Relaxed structures from a DFT study of Ti substituting for Al at the Σ11 (113)[1-10] symmetric tilt grain boundary in L12 Al3Sc

They can include metastable forms and reference structures, such as a clean host or a free molecule. Learned potentials proposed many of the starting structures, and made any amorphous part.

A bicrystal and its third vector (Al131Sc44Ti, net moment 2.7 μB), relaxed in r2SCAN:
176
Lattice="11.5587 0 -0.0004 -2.8897 9.5839 0.0001 -0.001 0 27.7198" pbc="T T T"
Al 4.334 4.708 -0.001
Al 10.113 4.707 -0.001
Sc 1.444 4.837 0
Sc 7.224 4.838 -0.001
Al 0.031 9.57 0
Al 2.857 9.57 0
Al 5.812 9.572 -0.001
Al 8.636 9.57 -0.001
Al -0.009 2.575 1.354
Al 2.896 2.576 1.354
Al 5.77 2.576 1.355
Al 8.676 2.575 1.353
Al 1.444 7.406 1.385
Al 7.223 7.409 1.385
Sc -1.446 7.399 1.472
Sc 4.334 7.401 1.47
Sc 4.333 0.416 2.614
Sc 10.113 0.416 2.616
Al 1.444 0.468 2.559
Al 7.223 0.468 2.561
Al 0.01 5.193 2.554
Al 2.877 5.194 2.553
Al 5.79 5.194 2.553
Al 8.657 5.194 2.554
Sc 1.443 3.05 3.836
Al 4.334 3.051 3.809
Sc 7.224 3.051 3.835
Al 10.113 3.052 3.812
Al 0 7.848 3.853
Al 2.888 7.848 3.852
Al 5.779 7.848 3.852
Al 8.668 7.848 3.853
Sc -1.446 5.664 5.04
Sc 4.334 5.663 5.041
Al 0.001 0.876 5.073
Al 2.888 0.877 5.071
Al 5.781 0.876 5.07
Al 8.665 0.876 5.071
Al 1.443 5.668 5.051
Al 7.225 5.667 5.052
Al -0.002 3.494 6.309
Al 2.889 3.493 6.303
Al 5.78 3.492 6.303
Al 8.669 3.495 6.309
Al -1.446 8.275 6.317
Sc 1.444 8.282 6.308
Al 4.334 8.275 6.314
Sc 7.224 8.281 6.308
Sc 1.445 1.31 7.543
Al 4.334 1.313 7.533
Sc 7.223 1.311 7.543
Al 10.113 1.312 7.538
Al -0.004 6.095 7.538
Al 2.89 6.094 7.536
Al 5.78 6.092 7.537
Al 8.67 6.094 7.539
Al 1.446 3.921 8.799
Sc 4.334 3.925 8.782
Al 7.222 3.921 8.799
Sc 10.114 3.925 8.806
Al -0.001 8.71 8.779
Al 2.888 8.711 8.776
Al 5.782 8.713 8.779
Al 8.666 8.712 8.781
Al -0.003 1.739 9.999
Al 2.881 1.749 9.998
Al 5.786 1.747 9.996
Al 8.672 1.739 9.998
Al -1.446 6.535 10.039
Sc 1.444 6.534 10.002
Al 4.335 6.53 10.032
Sc 7.224 6.535 10.006
Sc -1.447 9.173 11.236
Sc 4.335 9.172 11.232
Al 0.017 4.392 11.288
Al 2.914 4.394 11.334
Al 5.755 4.395 11.335
Al 8.653 4.393 11.29
Al 1.451 9.091 11.294
Al 7.218 9.104 11.313
Sc 4.334 2.13 12.382
Sc 10.114 2.191 12.388
Al 1.445 2.177 12.474
Al 7.224 2.174 12.474
Al -0.01 7.011 12.5
Al 2.933 6.96 12.511
Al 5.739 6.963 12.514
Al 8.675 7.014 12.501
Al 0.024 0.009 13.859
Al 8.64 0.002 13.859
Sc 1.403 4.764 13.859
Ti 4.336 4.803 13.859
Sc 7.266 4.765 13.859
Al -1.445 4.884 13.86
Al -0.046 9.572 13.859
Al 2.933 9.569 13.859
Al 1.442 2.177 15.244
Al 7.221 2.174 15.244
Al -0.01 7.011 15.219
Al 2.932 6.96 15.207
Al 5.738 6.963 15.205
Al 8.674 7.014 15.217
Sc 4.331 2.13 15.337
Sc 10.111 2.191 15.331
Al 0.016 4.392 16.431
Al 2.913 4.394 16.384
Al 5.753 4.395 16.384
Al 8.651 4.393 16.429
Al 1.449 9.091 16.425
Al 7.216 9.104 16.405
Sc -1.448 9.173 16.483
Sc 4.334 9.172 16.487
Al -0.005 1.739 17.72
Al 2.879 1.749 17.721
Al 5.784 1.747 17.722
Al 8.67 1.739 17.721
Al -1.448 6.535 17.681
Sc 1.443 6.534 17.717
Al 4.334 6.53 17.686
Sc 7.223 6.535 17.712
Al 1.445 3.921 18.92
Sc 4.332 3.924 18.936
Al 7.22 3.921 18.92
Sc 10.112 3.925 18.912
Al -0.002 8.71 18.94
Al 2.886 8.711 18.942
Al 5.781 8.713 18.94
Al 8.665 8.712 18.938
Sc 1.444 1.31 20.176
Al 4.333 1.313 20.186
Sc 7.221 1.31 20.176
Al 10.111 1.312 20.18
Al -0.006 6.095 20.181
Al 2.889 6.094 20.182
Al 5.779 6.092 20.181
Al 8.669 6.094 20.179
Al -0.004 3.494 21.41
Al 2.888 3.493 21.416
Al 5.778 3.492 21.415
Al 8.667 3.495 21.41
Al -1.448 8.275 21.403
Sc 1.442 8.282 21.411
Al 4.333 8.275 21.404
Sc 7.222 8.281 21.41
Al 0 0.876 22.646
Al 2.886 0.877 22.648
Al 5.78 0.876 22.649
Al 8.663 0.876 22.647
Sc -1.448 5.664 22.68
Al 1.441 5.668 22.668
Sc 4.332 5.663 22.678
Al 7.223 5.667 22.667
Sc 1.442 3.05 23.883
Al 4.332 3.051 23.909
Sc 7.222 3.051 23.883
Al 10.111 3.052 23.907
Al -0.002 7.848 23.866
Al 2.887 7.848 23.866
Al 5.777 7.848 23.866
Al 8.667 7.848 23.865
Sc 4.331 0.416 25.104
Sc 10.111 0.416 25.102
Al 1.442 0.468 25.16
Al 7.221 0.468 25.157
Al 0.008 5.193 25.165
Al 2.876 5.194 25.165
Al 5.788 5.194 25.165
Al 8.656 5.194 25.164
Sc -1.447 7.399 26.247
Sc 4.333 7.401 26.249
Al 1.443 7.406 26.334
Al 7.222 7.409 26.333
Al -0.011 2.575 26.365
Al 2.894 2.576 26.365
Al 5.768 2.576 26.364
Al 8.674 2.575 26.365

A bicrystal and its third vector (Al65Sc22Ti, net moment 2.5 μB), relaxed in r2SCAN:
88
Lattice="5.7793 0 0.0002 2.8897 9.5839 0.0002 0.0008 0.0003 27.7344" pbc="T T T"
Al 4.336 4.702 0.001
Sc 7.225 4.834 0.001
Al 5.812 9.571 0.001
Al 8.636 9.571 0.002
Al 2.899 2.574 1.355
Al 5.77 2.572 1.354
Al 7.228 7.405 1.388
Sc 4.338 7.398 1.473
Sc 4.334 0.414 2.617
Al 1.445 0.466 2.563
Al 2.881 5.192 2.554
Al 5.791 5.191 2.554
Sc 1.445 3.049 3.835
Al 4.335 3.049 3.813
Al 2.888 7.848 3.855
Al 5.782 7.848 3.856
Sc 4.336 5.663 5.039
Al 2.887 0.878 5.072
Al 5.783 0.878 5.072
Al 7.225 5.67 5.053
Al 2.89 3.493 6.303
Al 5.781 3.494 6.303
Al 4.336 8.278 6.319
Sc 7.225 8.283 6.31
Sc 1.445 1.316 7.545
Al 4.335 1.313 7.535
Al 2.894 6.097 7.535
Al 5.777 6.097 7.536
Al 1.446 3.924 8.8
Sc 4.335 3.928 8.784
Al 2.888 8.714 8.78
Al 5.782 8.714 8.78
Al 2.885 1.75 9.997
Al 5.785 1.75 9.996
Al 4.335 6.536 10.028
Sc 7.225 6.537 9.995
Sc 4.334 9.18 11.234
Al 2.91 4.4 11.328
Al 5.762 4.4 11.328
Al 7.224 9.076 11.321
Sc 4.337 2.137 12.385
Al 1.448 2.176 12.481
Al 2.937 6.969 12.514
Al 5.734 6.969 12.514
Sc 1.447 4.783 13.868
Ti 4.336 4.808 13.868
Al 2.93 9.564 13.869
Al 5.74 9.564 13.868
Al 2.937 6.97 15.222
Al 5.734 6.969 15.222
Al 1.443 2.176 15.258
Sc 4.333 2.137 15.352
Al 2.909 4.4 16.409
Al 5.761 4.4 16.408
Al 7.224 9.075 16.416
Sc 4.335 9.179 16.504
Al 2.884 1.75 17.741
Al 5.785 1.75 17.74
Al 4.336 6.536 17.708
Sc 7.226 6.536 17.741
Al 1.445 3.924 18.937
Sc 4.335 3.928 18.953
Al 2.888 8.713 18.958
Al 5.782 8.713 18.958
Sc 1.445 1.316 20.192
Al 4.334 1.313 20.203
Al 2.894 6.097 20.201
Al 5.777 6.097 20.201
Al 2.89 3.494 21.434
Al 5.78 3.494 21.434
Al 4.335 8.278 21.419
Sc 7.225 8.283 21.428
Al 2.887 0.878 22.665
Al 5.783 0.878 22.665
Sc 4.336 5.664 22.697
Al 7.225 5.67 22.684
Sc 1.446 3.049 23.901
Al 4.336 3.05 23.924
Al 2.888 7.849 23.882
Al 5.782 7.849 23.883
Sc 4.335 0.414 25.121
Al 1.445 0.466 25.174
Al 2.881 5.192 25.182
Al 5.791 5.192 25.182
Sc 4.334 7.398 26.265
Al 7.224 7.405 26.35
Al 2.9 2.574 26.382
Al 5.771 2.575 26.382
